Ti3CoPt2Ge3 (#155)
functional: SCAN+rVV10
remark: doubtful: it includes the strain energy of another functional's geometry
enthalpy of mixing ΔH_mix from the P-6m2 end members TiPtGe and TiCoGe: -9.847 meV per atom